KZn2GaTe4 (I-42m)
functional: HSE06 hybrid DFT
formation energy from the elements: -0.58 eV/atom

Sc3SiSe2 (Immm)
functional: r2SCAN meta-GGA
average volume per atom: 20.5 Å^3/atom

O4SiV2 (Fd-3m)
functional: r2SCAN meta-GGA
ρ_calc: 4.66 g cm⁻³
decomposition energy ΔE_d (compound minus competing phases): -13 meV per atom
atomisation energy per atom: 6.25 eV/atom

HfSnTe4 (Cmc21)
functional: vdW-DF3-opt2
total magnetic moment per atom: 0.00 μB per atom

CaO6PtTe (P312)
functional: r2SCAN meta-GGA
total magnetic moment per atom: 0.00 μB per atom

Bi2NiZr6 (P-62m)
functional: r2SCAN meta-GGA
total magnetic moment per atom: 0.00 μB per atom

chalcopyrite CuInSe2 (I-42d), (110) surface
functional: r2SCAN meta-GGA
remark: on (110), O next to In, H to Se
r²SCAN barrier height ΔE‡ for dissociating adsorbed H2O: 1.07 eV
r2SCAN activation energy for H2O dissociation from the gas phase: 0.22 eV
r2SCAN dissociative adsorption energy of H2O (adjacent fragments): 0.06 eV
TS energy for H2O bond scission calculated with the r2SCAN meta-GGA: 0.219 eV

Ni4Si4Ti3 (Immm)
functional: r2SCAN meta-GGA
total magnetic moment per atom: 0.00 μB per atom

PbCu2HgTeS3 (Cm)
functional: r2SCAN meta-GGA
modulus of rigidity: 18 GPa
modulus of elasticity: 49 GPa

Br4MgRb2(001) (I4/mmm)
functional: r2SCAN+rVV10
ionisation energy: 6.07 eV

BN (F-43m), Fe on B's site
functional: r2SCAN, against HSE06's band edges
donor ionization energy: 3.45 eV
E_A − E_V: 3.66 eV
deepest defect energy level (above the VBM or below the CBM, whichever is closer): 2.34 eV

Ba3O9Sc4 (R-3m)
functional: r2SCAN meta-GGA
electronic dielectric permittivity ε_el (r2SCAN meta-GGA): 4.33

BeCdGe2P4 (I-4)
functional: HSE06 hybrid DFT
valence-band N_v*K* at the HSE06 level: 1.2
HSE06 hole effective mass along the lightest direction: 0.42 mₑ
largest principal hole effective mass (HSE06): 0.46 mₑ
minimum vertical separation between the two highest valence bands near the VBM (HSE06): 0.06 eV
assured p-type complexity factor at the HSE06 level: 1.2
assured m*_DOS,h (HSE06): 0.49 mₑ

ε-Fe2N-type CW2, isolated Au impurity
functional: r2SCAN meta-GGA
enthalpy of solution of Au: 2.61 eV
Au dissolution enthalpy under solute-saturated conditions: 2.61 eV
volume change per Au solute atom: 4.1 Å3

BSi3V5(10-10) (P63/mcm)
functional: r2SCAN meta-GGA
surface energy: 2.57 J/m²

P2Sr2Zn(130) (Cmc21)
functional: r2SCAN+rVV10
surface energy: 0.84 J/m²

Hf3O12Sr4Ti(001) (P-1)
functional: r2SCAN meta-GGA
surface energy: 1.27 J/m²

PtTi3N2 (P63/mmc)
functional: r2SCAN meta-GGA
ρ_calc: 8.72 g cm⁻³
decomposition energy ΔE_d (compound minus competing phases): 52 meV per atom
atomisation energy per atom: 6.46 eV/atom
Fermi-level density of states: 0.43 per eV per atom

Li4Hf3S8 (R-3m), (0001) surface
functional: band alignment in G0W0 (on r2SCAN's bands)
G0W0 ionization potential of the most stable surface: 5.16 eV
E_vac − E_CBM (G_0W_0): 3.22 eV

AgP2Se6V (P1)
functional: r2SCAN+rVV10
layer exfoliation energy: 16.7 meV/Å²

Ba4LaS5 (I4/m)
functional: r2SCAN+rVV10
average volume per atom: 30.7 Å^3/atom

Ba4Fe4O11 (Cmmm)
functional: r2SCAN meta-GGA
modulus of rigidity: 55 GPa
modulus of elasticity: 142 GPa

Ba3O9Y4 (R3)
functional: HSE06 hybrid DFT
average volume per atom: 16.9 Å^3/atom

HgTe2Zn (P-4m2)
functional: DFT (PBEsol)
ρ_calc: 6.97 g cm⁻³
decomposition energy ΔE_d (compound minus competing phases): 11 meV per atom